{"compound": "cotunnite-type BaH2", "experiment": "formation enthalpy = -42.7 kcal/mol, or -0.617 eV/atom (298 K)", "method": "r2SCAN", "formation energy per atom [eV atom⁻¹]": -0.64}
{"compound": "Cs2UO4", "space_group": "I4/mmm, #139", "system": "free holes", "method": "HSE06 + SOC", "thermopower at 600 K for a doping level of 1e+18 cm⁻³ [μV K⁻¹]": 668, "thermopower at 600 K for a doping level of 1e+19 cm⁻³ [μV K⁻¹]": 471, "thermopower at 600 K for a doping level of 1e+20 cm⁻³ [μV K⁻¹]": 281, "thermopower at 600 K for a doping level of 1e+21 cm⁻³ [μV K⁻¹]": 126}
{"compound": "Sr3Fe2O5Br2", "space_group": "I4/mmm, #139", "method": "r²SCAN+U+rVV10", "mean Sr on-site force constant [N/m]": 109, "mean Fe on-site force constant [N/m]": 269, "mean O on-site force constant [N/m]": 162, "mean Br on-site force constant [N/m]": 61}
{"compound": "Ho3Cu3Sb4", "space_group": "I-43d, #220", "system": "300 K", "method": "r2SCAN", "cubic anharmonic force as a percentage of the harmonic force at classical thermal displacements": 18, "percentage contribution of four-phonon processes to the scattering of heat-carrying phonons": 4, "coherences' conductivity κ_C as a percentage of total lattice thermal conductivity": 9}
{"compound": "La2P3N7", "space_group": "C2/c, #15", "method": "r2SCAN", "√⟨u_a²⟩ of La at 298 K [Å]": 0.062, "rms displacement of La along the b axis at 298 K [Å]": 0.062, "rms vibrational amplitude of lanthanum in the c direction at 298 K [Å]": 0.063, "√⟨u_a²⟩ of P at 298 K [Å]": 0.052, "rms displacement of P along the b axis at 298 K [Å]": 0.055, "rms vibrational amplitude of phosphorus in the c direction at 298 K [Å]": 0.050}
{"compound": "Ca4P2Te", "space_group": "Fd-3m, #227", "system": "300 K", "method": "r²SCAN+rVV10", "50% thermal conductivity accumulation frequency at 100 nm grain size [cm⁻¹]": 79, "90% thermal conductivity accumulation frequency at 100 nm grain size [cm⁻¹]": 140}
{"compound": "InAlS3", "space_group": "Cmc21", "method": "r²SCAN+rVV10", "maximum phonon frequency [cm⁻¹]": 524, "highest longitudinal-optic mode frequency at the Brillouin zone centre [cm⁻¹]": 524, "average phonon frequency ⟨ω⟩ [cm⁻¹]": 238, "Debye temp. (from avg. phonon frequency) [K]": 457, "maximum phonon gap width Δω_max [cm⁻¹]": 28, "ZPE [meV atom⁻¹]": 44.3}
{"compound": "HfPdPtAu", "space_group": "I-4m2, #119", "method": "r2SCAN", "resistivity ρ at 300 K [μΩ·cm]": 8.5}
{"compound": "BiScV2O8", "space_group": "P-3m1, #164", "system": "free holes", "method": "r²SCAN + SOC", "maximum power factor divided by relaxation time at 300 K [×10¹⁰ W/(m K² s)]": 17, "maximum power factor divided by relaxation time at 600 K [×10¹⁰ W/(m K² s)]": 34, "maximum power factor divided by relaxation time at 900 K [×10¹⁰ W/(m K² s)]": 44}
{"compound": "SrSb2F12", "space_group": "P-1, #2", "method": "r²SCAN+rVV10", "specific heat capacity at constant volume c_V (T = 298 K) [kJ/(kg K)]": 0.542}
{"compound": "AgCuInGaTe4", "space_group": "I-4", "method": "r²SCAN and r²SCAN+rVV10", "high-frequency relative permittivity": 10.9, "ε_ionic": 2.15, "optical refractive index": 3.30, "birefringence magnitude": 0.013, "normal-incidence reflectivity from ε_∞": 0.286, "optical polarizability [Å³ per formula unit]": 43.9}
{"compound": "PbReO4Cl", "space_group": "Pmn21, #31", "method": "r2SCAN", "maximum longitudinal piezoelectric coefficient e_33* [C m⁻²]": 1.61, "maximum longitudinal piezoelectric strain constant [pC/N]": 60.4, "highest shear-mode piezoelectric charge coefficient [pC/N]": 49.9, "hydrostatic charge coefficient d_h (absolute value) [pC/N]": 61.0, "longitudinal g_max [mV m/N]": 283, "maximum piezoelectric coupling k² for the thickness mode [%]": 45.5}